Simulation summary

1. fluorinated m-HfO2(-111) slab with 18.3 F atoms per nm² of surface, O atom (bonded to C and Si, and to Hf of the surface; one of 2 alike) of intact adsorbed Si(OEt)4, surface concentration Γ = 0.76 nm⁻²: r2SCAN ΔSCF on r2SCAN+rVV10 geometries (remark: its lab check passed, but had no case like this; the surface is metastable, as it has a lower form; a bond of the surface opens) E_B(O 1s) (adsorbate-free surface E_vac = 0, calibrated to one experimental line) 539.97 eV, O 1s BE shift from the substrate signal 2.14 eV, initial-state contribution to the O 1s core-level shift relative to the substrate peak 0.98 eV, final-state relaxation term in BE(O 1s) − BE(substrate O 1s) 1.16 eV
2. hydroxylated anatase TiO2(001) surface (4.7 terminal OH/nm²), O atom (in C4H9O; bonded to C, and to Ti of the surface; accepting an H bond from O) of the adsorbed product of the step OH* + tBuOH → OtBu* + H2O, surface concentration Γ = 0.78 nm⁻²: PBEsol ΔSCF on r2SCAN+rVV10 geometries (remark: the real surface's full reconstruction is left out; the product may have lower forms) E_B(O 1s) (adsorbate-free surface E_vac = 0, calibrated to one experimental line) 536.66 eV, O 1s BE shift from the substrate signal 0.97 eV
3. α-cristobalite SiO2(101) with 4.9 single silanols per nm², O atom (in a molecule with no bond to the surface; bonded to C and Sb; accepting an H bond from O; one of 3 alike) of intact adsorbed Sb(OEt)3, coverage 0.61 per nm²: HSE06 ΔSCF on r2SCAN+rVV10 geometries (remark: its lab check passed, but had no case like this; less sure, as electrons probably drifted into a level that the hole pulls down) E_B(O 1s) (adsorbate-free surface E_vac = 0, calibrated to one experimental line) 537.06 eV, O 1s BE shift from the substrate signal -0.89 eV
4. hydroxylated (0001) slab of wurtzite ZnO (bridging OH: 5.6 nm⁻²), surface O atom (bonded to H and Zn, and to In of the adsorbate; donating an H bond to O; 0.6 Å above the adsorbate-free surface's top heavy atom) beside the adsorbed product of the step O-H* + In(NMe2)3 → O-In(NMe2)2* + HNMe2, surface concentration Γ = 0.92 nm⁻²: PBEsol ΔSCF on r2SCAN+rVV10 geometries (remark: its lab check passed, but had no case like this; the slab has an unscreened polarization field; the slab's own field lowers the top's lines by roughly 0.2 eV against the substrate's; the product may have lower forms) E_B(O 1s) (adsorbate-free surface E_vac = 0, calibrated to one experimental line) 534.25 eV, O 1s BE shift from the substrate signal 0.72 eV
5. pristine α-Al2O3(0001), surface O atom (bonded to 3 Al, and to Nb of the adsorbate; level with the adsorbate-free surface's top heavy atom; one of 3 alike) beside intact adsorbed NbCl5, surface concentration Γ = 0.73 nm⁻²: PBEsol ΔSCF on r2SCAN+rVV10 geometries (remark: its lab check passed, but had no case like this; at best metastable, as a reacted form is lower) E_B(O 1s) (adsorbate-free surface E_vac = 0, calibrated to one experimental line) 536.35 eV, O 1s BE shift from the substrate signal 0.89 eV
6. pristine monoclinic ZrO2(-111), surface O atom (bonded to 3 Zr, and to Ti of the adsorbate; 0.4 Å below the adsorbate-free surface's top heavy atom) beside intact adsorbed Ti(NMe2)4, surface concentration Γ = 0.75 nm⁻²: r2SCAN ΔSCF on r2SCAN+rVV10 geometries (remark: its lab check passed, but had no case like this) E_B(O 1s) (adsorbate-free surface E_vac = 0, calibrated to one experimental line) 534.90 eV, O 1s BE shift from the substrate signal -0.25 eV, initial-state contribution to the O 1s core-level shift relative to the substrate peak -0.15 eV, final-state relaxation term in BE(O 1s) − BE(substrate O 1s) -0.10 eV
7. La2O3(0001) (hexagonal phase, clean surface), surface O atom (bonded to H and 3 La; donating an H bond to Cl; 0.4 Å above the adsorbate-free surface's top heavy atom) beside reacted HCl (split into Cl (on La) and H (on O)), surface concentration Γ = 0.83 nm⁻²: PBEsol ΔSCF on r2SCAN+rVV10 geometries (remark: its lab check passed, but had no case like this; other products may be lower; a little less sure, as it converged slowly) E_B(O 1s) (adsorbate-free surface E_vac = 0, calibrated to one experimental line) 535.72 eV